monoclinic zirconium oxide (P2_1/c, #14), nearest-neighbor Va_O–Nb_Zr pair, charge -1, spin 1, on the O site with 4 Zr at a mean 2.21 Å, about C1 symmetry, nucleus: Zr with 6 O at 2.08 to 2.20 Å, 3.31 Å from the atom with the most spin by DD-PBE0 on HSE06 geometries (remark: hardly checked against measurements for such a metal; the isotropic part is numerically unsure by about 3 MHz; the isotropic part lacks core polarization) → isotropic ⁹¹Zr hyperfine coupling a 9.12 MHz
HfZrO4 (Pc), Al on Hf's site next to Ta on Hf's site, polar orthorhombic phase, Hf and Zr in alternate (001) planes, charge -1, spin 1/2, about C1 symmetry, nucleus: Zr with 7 O at 2.08 to 2.29 Å, 3.39 Å from the atom with the most spin by PBEsol on HSE06 geometries (remark: hardly checked against measurements for such a metal; the isotropic part is numerically unsure by about 3 MHz; the isotropic part lacks core polarization) → isotropic ⁹¹Zr hyperfine coupling a -2.89 MHz
zircon (ZrSiO4), nearest-neighbor Va_O–Va_O pair, charge -3, spin 1/2, about C1 symmetry, nucleus: Zr with 6 O at 2.20 to 2.68 Å and 1 Zr at 3.09 Å, with the most spin by hybrid DFT (HSE06) (remark: hardly checked against measurements for such a metal; much of the isotropic part may be the PAW potential's error; the isotropic part is numerically unsure by about 3 MHz; the orbital term is left out, and may be large; the isotropic part lacks core polarization) → isotropic ⁹¹Zr hyperfine coupling a 76.4 MHz
bixbyite yttrium(III) oxide, nearest-neighbor Zr_Y–Zr_Y pair, charge -1, spin 1/2, on the Y site with 6 O at a mean 2.28 Å and the Y site with 6 O at a mean 2.28 Å, about C1 symmetry, nucleus: Zr with 6 O at 2.10 to 2.81 Å, part of the defect, 3.49 Å from the atom with the most spin by r2SCAN on HSE06 geometries (remark: hardly checked against measurements for such a metal; much of the isotropic part may be the PAW potential's error; the isotropic part is numerically unsure by about 3 MHz; the orbital term is left out, and may be large; the isotropic part lacks core polarization; in a test radical the isotropic part was over 25% off the all-electron value) → isotropic ⁹¹Zr hyperfine coupling a -1.27 MHz
m-hafnium dioxide, nearest-neighbor H_i–Zr_Hf pair, charge 0, spin 1/2, about C1 symmetry, nucleus: Zr with 7 O at 2.14 to 2.25 Å and 1 H at 2.34 Å, part of the defect and with the most spin by r2SCAN on HSE06 geometries (remark: hardly checked against measurements for such a metal; this charge is never the stable one; much of the isotropic part may be the PAW potential's error; the isotropic part is numerically unsure by about 3 MHz; the orbital term is left out, and may be large; the isotropic part lacks core polarization; in a test radical the isotropic part was over 25% off the all-electron value) → isotropic ⁹¹Zr hyperfine coupling a 69.0 MHz